Calculated properties

Q: What does DFT (PBEsol) give for NbBiTe₄ (Imma, no. 74) (+0.5% (010) biaxial strain)?
A: The E(ε) − E(0) is 0.191 meV per atom and the direction-averaged in-plane stress σ$_{ip}$ (positive for tension) is 0.209 GPa.

Q: What does DFT (PBEsol) give for tetragonal chalcocite (Cu$_{2}$S) (under uniaxial strain of -0.5% in the [110] direction)?
A: The E(ε) − E(0) is 0.088 meV per atom and the uniaxial normal stress (compression negative) is -0.401 GPa.

Q: What does PET-OMat-S (machine-learned potential) give for Pt2Ni2GeSi3 (Pm) (-1.6% biaxial strain in the (010) plane)?
A: The E(ε) − E(0) is 3.057 meV per atom and the direction-averaged in-plane stress σ$_{ip}$ (positive for tension) is -2.184 GPa.

Q: What does DFT-LDA give for MoCrS4 (P-6m2) (+1.2% biaxial strain in the (0001) plane)?
A: The E(ε) − E(0) is 4.156 meV per atom and the direction-averaged in-plane stress σ$_{ip}$ (positive for tension) is 3.409 GPa.

Task: estimate the GFN1-xTB (tight binding) result for MoSSe (P-3m1) (-4.5% biaxial strain in the (0001) plane, other dimensions held) (remark: doubtful: it relaxed to a cell whose proportions differ from the given one's by over 8%).
Answer: E(ε) − E(0) 44.79 meV per atom and direction-averaged in-plane stress σ$_{ip}$ (positive for tension) -9.091 GPa

Task: estimate the PET-OMAD-S (machine-learned potential) result for trigonal GaAlNP (P3m1) (biaxial ε$_{∥}$ = -2%, (10$\bar{1}$0) plane).
Answer: E(ε) − E(0) 8.365 meV per atom and direction-averaged in-plane stress σ$_{ip}$ (positive for tension) -4.448 GPa

Q: What does DFT (PBEsol) give for orthorhombic TaTi$_{3}$Si$_{4}$ (Pmmm) (under uniaxial strain of -3% in the [001] direction, other dimensions fixed) (remark: doubtful)?
A: The E(ε) − E(0) is 12.18 meV per atom.

Task: estimate the CHGNet 0.3.0 (machine-learned potential) result for 2H-AgAlO$_{2}$ (biaxial ε$_{∥}$ = +0.5%, (0001) plane).
Answer: E(ε) − E(0) 0.430 meV per atom and direction-averaged in-plane stress σ$_{ip}$ (positive for tension) 1.192 GPa

Task: estimate the DFT (PBEsol) result for a sheet of BiSbSe$_{2}$Te (in-plane strain: +3%, biaxial).
Answer: E(ε) − E(0) 12.85 meV per atom and mean in-plane 2D stress (positive = tensile) 2.201 N/m

Q: What does rigid-ion Morse (force field) give for tetragonal BaSrTi$_{2}$O$_{6}$ (I4mm) (+3% shear, axes [001] and [100]) (remark: doubtful)?
A: The E(ε) − E(0) is 4.497 meV per atom and the shear stress is 3.853 GPa.

Task: estimate the DFT (PBEsol) result for hexagonal RbPb$_{2}$PBr$_{2}$ (P$\bar{6}$m2) (biaxial ε$_{∥}$ = +1%, (0001) plane).
Answer: E(ε) − E(0) 0.884 meV per atom and direction-averaged in-plane stress σ$_{ip}$ (positive for tension) 0.489 GPa

Q: What does DFT (PBE) give for HfZrN2 (P4/nmm) (-2% biaxial strain in the (001) plane) (remark: doubtful)?
A: The E(ε) − E(0) is 19.96 meV per atom.

Task: estimate the MACE-MPA-0 (machine-learned potential) result for trigonal NbWCN (P3m1) (+2.25% biaxial strain in (0001), no Poisson relaxation).
Answer: E(ε) − E(0) 18.84 meV per atom and direction-averaged in-plane stress σ$_{ip}$ (positive for tension) 11.70 GPa

Q: What does SevenNet-0 (machine-learned potential) give for tetragonal SrPbTi$_{2}$O$_{6}$ (I$\bar{4}$2m) (+2.25% biaxial strain in (110), no Poisson relaxation)?
A: The E(ε) − E(0) is -1.637 meV per atom and the direction-averaged in-plane stress σ$_{ip}$ (positive for tension) is 2.948 GPa.

Task: estimate the PET-OMat-S (machine-learned potential) result for cubic MnCoSn$_{2}$ (Fm$\bar{3}$m) (biaxial ε$_{∥}$ = -1.6%, (111) plane) (remark: not the ground state).
Answer: E(ε) − E(0) 1.028 meV per atom and direction-averaged in-plane stress σ$_{ip}$ (positive for tension) -0.245 GPa

Q: What does PET-OMat-S+D3(BJ) (machine-learned potential) give for tetragonal KLaTi$_{2}$O$_{6}$ (P4/mmm) (biaxial ε$_{∥}$ = +1.2%, (001) plane)?
A: The E(ε) − E(0) is 3.476 meV per atom and the direction-averaged in-plane stress σ$_{ip}$ (positive for tension) is 3.779 GPa.